First-principles data

According to GGA-PBE, InAl3P2Sb2 (space group Pm) has a formation energy of -0.3 eV per atom.

At the vdW-DF-cx level, Sr<sub>3</sub>SiSe (space group P3m1, No. 156) shows a formation energy of -0.9 eV per atom.